Within PBEsol, Ru<sub>Nb</sub> in KNbO<sub>3</sub> [P4mm, tetragonal] (1 in 8) is found to have a ΔE<sub>sub</sub> of 6.85 eV.

Within r2SCAN+rVV10, W<sub>V</sub> (site 1 of 2) in VSb<sub>2</sub>Se<sub>4</sub> [P-1, triclinic] (1 in 4) (remark: doubtful: it includes the strain energy of another functional's geometry) is found to have a ΔE<sub>sub</sub> of 3.47 eV.

Sn substituting for Ge (next to 6 Cu and 3 Rh) in CuRhGe [P-62m] (1 in 9) was studied in AM05 (remark: doubtful: it includes the strain energy of another functional's geometry), where its ΔE<sub>sub</sub> equals 0.58 eV.

Si<sub>P</sub> (next to 2 Nb and 4 Ta) in TaNbAsP [P1, triclinic] (1 in 12) was studied in r2SCAN+D3(BJ) (remark: doubtful: it includes the strain energy of another functional's geometry), where its ΔE<sub>sub</sub> equals 1.67 eV.

Within r2SCAN, Fe substituting for Ni in Ni2As [Fm-3m] (1 in 16) is found to have a ΔE<sub>sub</sub> of 0.38 eV.

Within mBEEF, W<sub>Ca</sub> in davemaoite (CaSiO<sub>3</sub>) [Pm-3m, cubic] (1 in 8) is found to have a ΔE<sub>sub</sub> of 12.29 eV.

Zn<sub>Pd</sub> in Ca<sub>4</sub>PdAg [P4/mcc, tetragonal] (1 in 4) was studied in PET-OMat-S (machine-learned potential), where its ΔE<sub>sub</sub> equals 0.98 eV.

Si<sub>Bi</sub> (site 3 of 3) in Bi<sub>3</sub>InS<sub>6</sub> [Cm, monoclinic] (1 in 9) was studied in r2SCAN+rVV10, where its ΔE<sub>sub</sub> equals 0.86 eV.

Within optB88-vdW, K<sub>Ba</sub> in Ba<sub>2</sub>SrTi<sub>3</sub>O<sub>9</sub> [Cm, monoclinic] (1 in 4) (remark: doubtful: it includes the strain energy of another functional's geometry) is found to have a ΔE<sub>sub</sub> of 4.34 eV.

Within PBEsol, La substituting for Ba in Ba2Mg6In [C2/m] (1 in 8) is found to have a ΔE<sub>sub</sub> of 0.18 eV.

O<sub>N</sub> in Ba<sub>4</sub>N<sub>2</sub>F [R-3m, rhombohedral] (1 in 8) was studied in HSE06, where its ΔE<sub>sub</sub> equals -3.51 eV.

Ge<sub>Cr</sub> in A15 Cr<sub>3</sub>Si (1 in 24) was studied in vdW-DF-cx (remark: doubtful: it includes the strain energy of another functional's geometry), where its ΔE<sub>sub</sub> equals 2.06 eV.

Within r2SCAN, Cd<sub>Sn</sub> in berndtite (SnS<sub>2</sub>) [P-3m1, trigonal] (1 in 9) (remark: doubtful: it includes the strain energy of another functional's geometry) is found to have a ΔE<sub>sub</sub> of 2.18 eV.

Br<sub>O</sub> in 2H delafossite YCuO<sub>2</sub> (1 in 16) was studied in PBEsol, where its ΔE<sub>sub</sub> equals 3.85 eV.

Mg<sub>In</sub> in B1 InN (1 in 16) was studied in r2SCAN, where its ΔE<sub>sub</sub> equals -1.00 eV.

B substituting for Zn in Mg1 O4 Rh1 Zn1 [#74] (1 in 4) was studied in HSE06, where its ΔE<sub>sub</sub> equals -1.71 eV.

Ag<sub>Pb</sub> in pyrite-type PbO<sub>2</sub> [Pa-3, cubic] (1 in 8) was studied in r2SCAN+rVV10, where its ΔE<sub>sub</sub> equals 4.44 eV.

Within MACE-MPA-0 (machine-learned potential), Ga<sub>Sn</sub> in CaBi<sub>2</sub>SnO<sub>6</sub> [R3, rhombohedral] (1 in 4) is found to have a ΔE<sub>sub</sub> of 0.14 eV.

Co substituting for Fe (site 2 of 2) in LiFeO3 [P1] (1 in 6) was studied in PBEsol (remark: not the ground state), where its ΔE<sub>sub</sub> equals 1.48 eV.

Within r2SCAN+SOC, Sr<sub>Ca</sub> in CaCu<sub>2</sub>O<sub>3</sub> [Pmmn, orthorhombic] (1 in 8) (remark: doubtful: it includes the strain energy of another functional's geometry) is found to have a ΔE<sub>sub</sub> of 0.35 eV.

Ag<sub>Fe</sub> (13-fold site) in Fe<sub>5</sub>Al<sub>8</sub> [I-43m, cubic] (1 in 10) was studied in MS-B86bl (remark: doubtful: it includes the strain energy of another functional's geometry), where its ΔE<sub>sub</sub> equals 0.75 eV.

Within HSE06, Pt<sub>Co</sub> in ThCoSb [F-43m, cubic] (1 in 8) (remark: doubtful: it includes the strain energy of another functional's geometry) is found to have a ΔE<sub>sub</sub> of -1.41 eV.

Within PBEsol, P<sub>Se</sub> (next to 1 Cu) in CsLa<sub>2</sub>CuSe<sub>4</sub> [Cmcm, orthorhombic] (1 in 16) is found to have a ΔE<sub>sub</sub> of 2.25 eV.

Within PBEsol, Ru<sub>Nb</sub> in KNaLaNbO<sub>5</sub> [P4/nmm, tetragonal] (1 in 4) (remark: doubtful: the cell isn't fully relaxed) is found to have a ΔE<sub>sub</sub> of 7.33 eV.

Within PET-OMAD-S (machine-learned potential), Ti<sub>Y</sub> in YScPt [P31m, trigonal] (1 in 9) is found to have a ΔE<sub>sub</sub> of 1.20 eV.

Au<sub>Zn</sub> (site 1 of 3) in SrZn<sub>11</sub> [I4<sub>1</sub>/amd, tetragonal] (1 in 22) was studied in r2SCAN, where its ΔE<sub>sub</sub> equals -0.64 eV.

In substituting for Ta in TaTe4 [C2/c] (1 in 6) was studied in HSE06 (remark: doubtful: it includes the strain energy of another functional's geometry), where its ΔE<sub>sub</sub> equals 1.97 eV.

Within HSE06, Al<sub>Si</sub> (site 5 of 6) in Si<sub>3</sub>GeSn<sub>2</sub> [P3m1, trigonal] (1 in 18) (remark: doubtful: it includes the strain energy of another functional's geometry) is found to have a ΔE<sub>sub</sub> of 0.25 eV.

Ga<sub>Si</sub> (3-fold site) in Ba<sub>2</sub>Si [P31m, trigonal] (1 in 9) was studied in r2SCAN+D3(BJ), where its ΔE<sub>sub</sub> equals 0.59 eV.

Within r2SCAN, As<sub>Sb</sub> in Ni<sub>2</sub>Sn<sub>2</sub>Sb [P-1, triclinic] (1 in 6) is found to have a ΔE<sub>sub</sub> of -0.09 eV.

In<sub>Ga</sub> in Fe<sub>6</sub>GaSi [P4/mmm, tetragonal] (1 in 4) was studied in PBEsol, where its ΔE<sub>sub</sub> equals 1.54 eV.

Al substituting for Be in BeHgS2 [P-4m2] (1 in 8) was studied in LDA (remark: doubtful: it includes the strain energy of another functional's geometry), where its ΔE<sub>sub</sub> equals 0.73 eV.